Compound & Case & Method & Remark & Result \\
\hline
bare Au(111) & ordered monolayer of the sulfonic acid C8H18O3S (R-SO3H → RSO3* + ½ H2, R = octyl) & r²SCAN+rVV10 on rev-vdW-DF2 geometries & this kind of calculation missed its lab check; without the herringbone reconstruction & packing density with the lowest energy per molecule among 3.43, 3.92 and 4.58 4.58 molecules/nm² \\
bare GaN(10-10) & ordered monolayer of the alcohol C18H38O (R-OH → RO* + H*, R = octadecyl, H* on a surface anion) & optB88-vdW on rev-vdW-DF2 geometries & this kind of calculation missed its lab check & packing density with the lowest energy per molecule among 2.43, 3.04 and 4.06 4.06 molecules/nm² \\
pristine RuAl(110) & ordered monolayer of the phosphonic acid C12H11O3P (R-PO(OH)2 → RPO3H* + ½ H2, R = biphenyl-4-yl) & rev-vdW-DF2 & this kind of calculation missed its lab check; r2SCAN+rVV10's magnetism here may be an artefact & energetically most favourable coverage on a per-molecule basis, of 3.19 and 3.99 3.19 molecules/nm² \\
clean iridium (111) surface & ordered monolayer of the alkyne C20H38 (R-C≡CH → RCC* + ½ H2, R = octadecyl) & BEEF-vdW on rev-vdW-DF2 geometries & this kind of calculation missed its lab check & packing density with the lowest energy per molecule among 3.93, 4.49 and 5.24 3.93 molecules/nm² \\
bare Al(111) & ordered monolayer of the phosphonic acid C11H25O4P (R-PO(OH)2 → RPO3H* + ½ H2, R = 11-hydroxyundecyl) & r²SCAN+rVV10 on rev-vdW-DF2 geometries & this kind of calculation missed its lab check & packing density with the lowest energy per molecule among 3.63, 4.15 and 4.84 4.15 molecules/nm² \\
uncovered (110) surface of TiO$_2$ with the rutile structure & ordered monolayer of the phosphonic acid C18H39O3P (R-PO(OH)2 → RPO3H* + H*, R = octadecyl, H* on a surface anion) & BEEF-vdW on rev-vdW-DF2 geometries & this kind of calculation missed its lab check; sensitive to the slab's thickness; at one density or more, not every molecule is bonded to the surface; at one density or more, protons moved, so the layer isn't quite the equation's product & packing density with the lowest energy per molecule among 2.61, 3.49 and 5.23 2.61 molecules/nm² \\
clean platinum (111) surface & ordered monolayer of the carboxylic acid C13H26O2 (R-COOH → RCOO* + ½ H2, R = dodecyl) & r²SCAN+rVV10 on rev-vdW-DF2 geometries & this kind of calculation missed its lab check & packing density with the lowest energy per molecule among 3.75, 4.28 and 5 4.28 molecules/nm² \\
bare AlN(10-10) & ordered monolayer of the phosphonic acid C11H25O3P (R-PO(OH)2 → RPO3H* + H*, R = undecyl, H* on a surface anion) & r²SCAN+rVV10 on rev-vdW-DF2 geometries & this kind of calculation missed its lab check; at one density or more, protons moved, so the layer isn't quite the equation's product; at one density or more, the molecules pull a cation off the surface, and may etch it & packing density with the lowest energy per molecule among 2.59, 3.24 and 4.32 3.24 molecules/nm² \\